First-principles data

Task: estimate the r2SCAN+rVV10 result for LaYTe₂ (space group R3m, #160).
Answer: volume per atom 31.5 A^3/atom

Q: What does HSE give for C₁₆H₁₉ClO₂S (space group P-1, #2)?
A: The calculated direct gap E_g^dir is 4.12 eV and the calculated fundamental gap including spin–orbit effects is 4.10 eV.

Q: What does r2SCAN+rVV10 give for FrMnP (space group P4/nmm, #129)?
A: The in-plane (ab) hole effective mass is 0.54 m0.

Task: estimate the r2SCAN+rVV10 result for Rb₃SmTm₂S₆ (space group C2/m, #12).
Answer: average electron effective mass 0.54 m0

Task: estimate the HSE result for Rb₂MoI₂Cl₄ (space group I4/mmm, #139).
Answer: calculated direct gap E_g^dir 1.36 eV

Q: What does r2SCAN+rVV10 give for C17H18N2O (space group P21)?
A: The average Bader volume of C is 10.0 Å3, the average Bader volume of H is 6.3 Å3, the average Bader volume of O is 18.7 Å3 and the average Bader volume of N is 10.9 Å3.

Q: What does r²SCAN give for Y3Zn (space group Immm)?
A: The plasma frequency is 2.82 eV, the √⟨v_F²⟩ is 2.92 ×10⁵ m/s, the ρ_0λ product is 20.1 ×10⁻¹⁶ Ω m², the ω_p,min is 2.39 eV, the maximum Drude plasma frequency is 3.29 eV and the best-axis ρλ is 17.0 ×10⁻¹⁶ Ω m².

Q: What does r²SCAN give for TiCuAuAl (space group F-43m, #216)?
A: The Al 3p PDOS per atom integrated over occupied states is 2.8 and the occupied Al 3p band center relative to the Fermi level is -4.03 eV.